Computed values

Compound	Symmetry	System	Theory	Result
monoclinic Zn6S4SeTe	No. 8	point defect Se(i)^{×}, 36 atoms per supercell, pure elements as reference	GGA-PBEsol	E_f 2.18 eV
La2SeF2Cl2	R-3m	sheet, 1 layer	vdW-DF2	electron affinity χ 4.48 eV